According to PBEsol+D3(BJ), Mg3Cd3SeTe5 (P3m1) (+1.5% shear strain between [11-20] and [1-100]) has a hole effective mass (harmonic mean over directions) of 0.292 m₀. At the LDA level, ScGe2GaTe5 (P3m1, #156) shows a DOS within ~0.2 eV of EF of 0.335 states/eV per atom. At the r2SCAN level, NaLiNb2O6 (R3, #146) (uniaxial [0001] strain of -2.4%) shows a lattice constant a of 5.363 angstrom, a lattice constant c of 13.53 angstrom, a mass per unit volume of 4.608 g/cm³, an average distance from each atom to its closest neighbor of 1.953 angstrom, a minimum distance from Na to its nearest neighbors of 2.275 angstrom and a maximum first-shell Na–neighbour separation r_max of 2.482 angstrom. At the r2SCAN level, diamond-cubic germanium shows a K0 of 74 GPa. When Ge (Fd-3m) is measured, the bulk modulus is 77.2 GPa (isothermal). According to MACE-MPA-0 (machine-learned potential), KLaRu2O6 (Amm2, #38) (remark: without LO-TO splitting) has a highest optical phonon frequency at Γ of 580 1/cm. At the PBEsol level, β-InGaO3 ((001) plane strained biaxially by -0.8%) shows an elastic strain energy of 1.548 meV/atom and an average of the two in-plane principal stresses (tension taken as positive) of -2.214 GPa. According to PBE, Mg2SiO4 (Fd-3m) has a calculated lowest direct bandgap of 4.783 eV. In experiments on Mg2SiO4 (forsterite, Pnma), the band gap is 8.4 eV (single crystal). According to GW (G₀W₀@LDA), InAl2P3 (P3m1, #156) ([0001]–[1-100] shear strain: +3.6%) has a calculated energy band gap of 1.76 eV. According to PBE, silicon nitride (Si3N4) (Fd-3m, #227) (lattice parameters set to Ge3N4 values) has a frequency of the lowest Γ-point optical mode (negative values denote imaginary frequencies) of 221.1 1/cm, an average high-frequency dielectric constant of 6.271, a n_avg (long-wavelength limit, mean over directions) of 2.504 and a birefringence n∥ − n⊥ relative to the optic axis of 0.000. When unstrained Si3N4 (phase not stated) is measured, the electronic permittivity is 4 and the refractive index is 2 (at 500 nm). According to PBEsol, BaFe2ZrO6 (P4/mmm) has a DOS within ~0.2 eV of EF of 0.521 states/eV per atom, an electron spin polarization in an energy window around EF of -62.35 % and a maximum local spin moment of 2.232 Bohr magnetons. At the PBEsol level, gold (Au) (Im-3m, #229) (remark: doubtful) shows an avg. Fermi velocity vF of 14.05 10⁵ m/s. At the GFN1-xTB (tight binding) level, Ga2Al2SbAs3 (P-4m2) shows a mean atomic volume of 23.9 A^3/atom. According to r2SCAN, Al3P2As (I-4m2, #119) has a K0 of 86 GPa. According to PBE, LiMgP (P4/nmm) has a hole effective mass (harmonic mean over directions) of 0.569 m₀. At the r2SCAN level, chalcopyrite AgAlSe2 (I-42d) (-4.5% biaxial strain in the (100) plane) (remark: without LO-TO splitting) shows a highest optical phonon frequency at Γ of 379 1/cm. At the PBE level, chalcopyrite MgSiAs2 (I-42d) shows an average electron effective mass of 0.35 m₀. According to rev-vdW-DF2, MnPTe3 (C2/m, #12) has a net magnetic moment μ of 0.72 μB per atom. According to PBEsol, silver bifluoride (AgHF2) (R-3m, #166) (at a pressure of 12 GPa) has a mean atomic volume of 9.8 A^3/atom. According to PBE+D3(BJ), copper peroxide (CuO2) (Cmcm, #63) has a lattice constant a of 2.812 angstrom, a b-axis lattice constant of 9.717 angstrom, a lattice constant c of 4.245 angstrom, a mass per unit volume of 5.471 g/cm³ and an average distance from each atom to its closest neighbor of 1.875 angstrom. According to LDA, PtSn2 (P-3m1) has a DOS within ~0.2 eV of EF of 0.454 states/eV per atom and an avg. Fermi velocity vF of 9.498 10⁵ m/s. At the PBEsol level, Pt2ZnSn (F-43m) (at 16 GPa) shows a frequency of the lowest Γ-point optical mode (negative values denote imaginary frequencies) of 123.8 1/cm. According to PBE+U, MgCrBO4 (Ccc2, #37) has a maximum local spin moment of 2.870 Bohr magnetons. At the HSE06 level, Y3AlO6 (R3, #146) shows a calculated lowest direct bandgap of 6.363 eV. At the SCAN level, RuCoSi4 (R-3m, #166) shows a DOS within ~0.2 eV of EF of 0.325 states/eV per atom. According to PBE+U, Li2CoSi2O6 (C2/c) has a lattice constant a of 5.812 angstrom, a b-axis lattice constant of 9.668 angstrom, a lattice constant c of 9.296 angstrom and a cell angle beta (conventional cell) of 90.40 °. At the LDA level, Si2SnGe (P-4m2) shows a mean atomic volume of 23.8 A^3/atom. According to revPBE+D4, MgS2 (R-3m, #166) (initial structure: R-3m) (remark: doubtful) has a static dielectric constant κ of 8.7. At the PBEsol level, TaN (P-62m) (-3% biaxial strain in the (0001) plane) (remark: doubtful) shows a DOS within ~0.2 eV of EF of 0.096 states/eV per atom. According to rev-vdW-DF2, MoTi2Se6 (C2/m, #12) has a DOS within ~0.2 eV of EF of 0.646 states/eV per atom. According to PET-OMat-S (machine-learned potential), SnGeO4 (P21/c) (-0.5% biaxial strain in the (001) plane) has a mean atomic volume of 11.1 A^3/atom. According to PBE+U, MnBiS2Cl (C2/m, #12) ((001) plane strained biaxially by +2%) has a net magnetic moment μ of 1.00 μB per atom. At the PBEsol level, tetragonal PTO (P4mm, #99) (at a pressure of 10 GPa) shows a lattice constant a of 3.850 angstrom, a mass per unit volume of 8.697 g/cm³, an average distance from each atom to its closest neighbor of 2.020 angstrom, a minimum distance from Pb to its nearest neighbors of 2.575 angstrom and a maximum first-shell Pb–neighbour separation r_max of 2.729 angstrom. Measurements on PbTiO3 (P4mm) at ambient pressure find a density of 7.9 g/cm³ (single crystal). Measurements on PbTiO3 (tetragonal, P4mm) at ambient pressure find a = 3.902, c = 4.147 Å.